Computed values

1. amorphous Fe62B26Hf12: r2SCAN (remark: a learned potential made the glass) volumetric mass density 8.683 g/cm^3, mean coordination number (MCN) 11.7, mean bond length ⟨d⟩ 2.503 angstrom, energy of formation ΔE$_f$ -0.0578 eV/atom
2. amorphous Bi50Te50 oxide: r²SCAN+rVV10 (remark: a learned potential made the glass) volumetric mass density 6.953 g/cm^3, modulus of elasticity 38.1 GPa, average cation coordination 4.80, mean bond length ⟨d⟩ 2.193 angstrom, energy of formation ΔE$_f$ -1.23 eV/atom
3. glassy FeNbB (atomic ratio Fe:Nb:B = 55:19:26): r2SCAN (remark: a learned potential made the glass) volumetric mass density 7.532 g/cm^3, mean coordination number (MCN) 12.0, mean bond length ⟨d⟩ 2.525 angstrom, energy of formation ΔE$_f$ -0.0364 eV/atom
4. amorphous Zr67Ta33: r2SCAN (remark: a learned potential made the glass) volumetric mass density 9.269 g/cm^3, mean coordination number (MCN) 12.4, mean bond length ⟨d⟩ 3.138 angstrom, energy of formation ΔE$_f$ 0.175 eV/atom
5. amorphous Sn51Al31In18 oxide: r²SCAN+rVV10 (remark: a learned potential made the glass) volumetric mass density 5.906 g/cm^3, modulus of elasticity 139 GPa, average cation coordination 5.56, mean bond length ⟨d⟩ 2.022 angstrom, energy of formation ΔE$_f$ -2.17 eV/atom
6. glassy FeCoTaP (atomic ratio Fe:Co:Ta:P = 51:14:10:25): r2SCAN (remark: a learned potential made the glass) volumetric mass density 8.517 g/cm^3, mean coordination number (MCN) 11.8, mean bond length ⟨d⟩ 2.575 angstrom, energy of formation ΔE$_f$ -0.200 eV/atom
7. Hf$_{18}$Si$_{7.7}$Zr$_{7.7}$O$_{66.7}$ glass: r²SCAN+rVV10 (remark: a learned potential made the glass) volumetric mass density 6.764 g/cm^3, modulus of elasticity 117 GPa, average cation coordination 5.70, mean bond length ⟨d⟩ 2.029 angstrom, energy of formation ΔE$_f$ -3.51 eV/atom
8. SbTe glass (atomic ratio Sb:Te = 31:69): r²SCAN+rVV10 (remark: a learned potential made the glass) volumetric mass density 5.862 g/cm^3, modulus of elasticity 20.6 GPa, mean coordination number (MCN) 2.63, mean bond length ⟨d⟩ 2.901 angstrom, energy of formation ΔE$_f$ 0.0253 eV/atom
9. Al$_{22.8}$B$_{17.2}$O$_{60}$ glass: r²SCAN+rVV10 (remark: a learned potential made the glass) volumetric mass density 2.640 g/cm^3, modulus of elasticity 101 GPa, average cation coordination 3.95, mean bond length ⟨d⟩ 1.669 angstrom, energy of formation ΔE$_f$ -2.90 eV/atom
10. amorphous Co70P15Zr15: r2SCAN (remark: a learned potential made the glass) volumetric mass density 7.923 g/cm^3, mean coordination number (MCN) 12.1, mean bond length ⟨d⟩ 2.595 angstrom, energy of formation ΔE$_f$ -0.250 eV/atom
11. amorphous Ti86Ba8Zr6 oxide: r²SCAN+rVV10 (remark: a learned potential made the glass) volumetric mass density 4.228 g/cm^3, modulus of elasticity 112 GPa, average cation coordination 5.98, mean bond length ⟨d⟩ 2.070 angstrom, energy of formation ΔE$_f$ -3.36 eV/atom
12. GeSbSe glass (atomic ratio Ge:Sb:Se = 17:18:65): a learned potential volumetric mass density 4.513 g/cm^3, atomic density (N) 31.75 atoms/nm³, average CN 2.587